{"compound": "Ge7Si4Sn", "space_group": "P1, No. 1", "system": "-0.8% biaxial strain in the (001) plane", "method": "HISS+SOC", "calculated bandgap [eV]": 1.01}
{"compound": "Ni2P2Ti", "space_group": "I4/mmm, No. 139", "method": "hybrid DFT (HSE06)", "calculated bandgap [eV]": 0.00}
{"compound": "AgLaMgY", "space_group": "F-43m, No. 216", "method": "hybrid DFT (HSE06)", "calculated bandgap [eV]": 0.00}
{"compound": "ilmenite CdO3Sn", "method": "DFT (LDA)", "calculated bandgap [eV]": 1.13, "lab value": "band gap = 3.07 eV (ilmenite)"}